Crystal  Space group  Method  Total magnetic moment per atom [Bohr magnetons per atom]
MgTa  P4/nmm  r2SCAN  0.00
MgNi2Mn3O8  P2/m  r²SCAN+U  0.07